Computed values

Within r²SCAN, Pt4GeSi (space group Cmmm) is found to have an average DOS within approximately ±0.4 eV of the Fermi level of 0.255 states/eV per atom. The (11-20) surface of trigonal InGaAlAs3 (space group P3m1, trigonal) (4.1 Å thick film) was studied in PBEsol+D3, where its ionisation energy equals 5.4 eV. Within PBEsol, a (0001) film of Ti3In (about 7 Å thick) is found to have a lattice parameter along the a axis of 5.829 Å, a mean nearest-neighbour distance of 2.847 Å and a height difference Δz between the highest and lowest atoms of 5.018 Å. Within optB88-vdW, P replacing Si (next to 4 Si) in cubic ordered Sn0.125Si0.875 (space group P-43m, cubic) (1 out of 28) (remark: doubtful: it includes the strain energy of another functional's geometry) is found to have a substitution energy of 0.5 eV. Within BLYP+D3(BJ), cubic Na3AuO (space group Pm-3m, cubic) is found to have a CBM effective mass of 0.24 m_0. Within PBEsol, cubic Si4GeC3 (space group P-43m, cubic) is found to have a mean atomic volume of 13 Å³ per atom. theta-aluminum(III) oxide was studied in PBE, where its G_VRH equals 101.2 GPa and its modulus of elasticity (Hill average) equals 256.7 GPa. Experimentally, Al2O3 (phase not stated) has a shear modulus of 163.4 GPa and a Young's modulus of 400 GPa (platelets). The (11-20) surface of Zn2SeTe (space group P3m1) (6.3 Å film) was studied in PET-OMat-S (machine-learned potential), where its γ_surf equals 0.2 J m⁻².